Calculations on TiSn4S5Se5 [Cm] with HSE03 yield a computed band gap Eg of 0.76 eV.
With HSE, we obtain for orthorhombic Zr-Pt-Pd-Ga compound Zr2PtPdGa2 [#38] a computed band gap Eg of 0.00 eV.
With GGA-PBEsol, we obtain for the (100) surface of BaCaSb [P4/nmm] (12.3 Å film) a computed band gap Eg of 0.00 eV.
With HSE, we obtain for the (010) face of monoclinic strontium ruthenium silicide (SrRuSi2) [#11] (8.1-Å-thick slab) a computed band gap Eg of 0.00 eV.
With HISS, we obtain for the (100) surface of MgHg2Zn2Te5 [Imm2] (8.9 Å film) a computed band gap Eg of 1.97 eV.
With HSE, we obtain for hexagonal La-Cu-In compound LaCuIn [#189] a computed band gap Eg of 0.00 eV.
With r²SCAN, we obtain for the (001) face of orthorhombic Rh-Ni compound Rh4Ni [#71] (13.2-Å-thick slab) a computed band gap Eg of 0.00 eV.
With HSEsol, we obtain for tetragonal platinum tetrafluoride [#109] a computed band gap Eg of 3.40 eV.
With HISS, we obtain for tetragonal tin zinc antimonide (SnZn2Sb2) [#108] a computed band gap Eg of 0.00 eV.
With HSE12, we obtain for Mg4In3Ga [P4/mmm] a computed band gap Eg of 0.00 eV.
With HSE, we obtain for the (11-20) surface of Sc4C2SbTe [P-6m2] (3.4 Å film) a computed band gap Eg of 0.00 eV.
Calculations on tetragonal hafnium titanium silicide (HfTi2Si2) [#127] with PBEsol+DMFT yield a computed band gap Eg of 0.00 eV.
With TM, we obtain for monoclinic calcium silver bismuth antimonide (Ca4Ag4BiSb3) [#6] a computed band gap Eg of 0.00 eV.
With r²SCAN, we obtain for NbMoN2 [P63/mmc] a computed band gap Eg of 0.00 eV.
With HSE, we obtain for trigonal radium cadmium arsenide (RaCd2As2) [#164] a computed band gap Eg of 0.69 eV.
With rev-vdW-DF2, we obtain for the (11-20) surface of BaSbAs [P3m1] (7.2 Å film) a computed band gap Eg of 0.00 eV.
Calculations on a (11-20) slab of La-Zr-Zn compound La2Zr3Zn2 (roughly 8 angstroms thick, using the ordered phase's crystallographic axes) with GGA-PBEsol yield a computed band gap Eg of 0.00 eV.
With HSEsol+SOC, we obtain for the (100) face of tetragonal NaBGeO4 [#82] (7.2-Å-thick slab) a computed band gap Eg of 4.45 eV.
Calculations on orthorhombic Ba3Mg6Pt3Ag2Au [#42] with HSE yield a computed band gap Eg of 0.00 eV.
With r²SCAN, we obtain for the (001) surface of IrPTe [Pbca] (18.3 Å film) a computed band gap Eg of 0.75 eV.
Calculations on trigonal germanium monotelluride [#156] with rVV10 yield a computed band gap Eg of 0.00 eV. As measured, GeTe (R3m) has an optical gap of 0.8 eV (crystalline, approximate absorption edge, probably Burstein-shifted above the true gap).
Calculations on the (100) surface of BaAuIn3 [I4mm] (7.1 Å film) with HSE yield a computed band gap Eg of 0.00 eV.
Calculations on MnFeCu4Ga6 [I4/mmm] with PBEsol+DMFT yield a computed band gap Eg of 0.00 eV.
Calculations on trigonal SbSeCl [#156] with HSE12 yield a computed band gap Eg of 1.65 eV.